Calculated properties

Within r2SCAN+rVV10, RbAuO (space group I4/mmm, tetragonal) is found to have a formation energy of -0.93 eV per atom.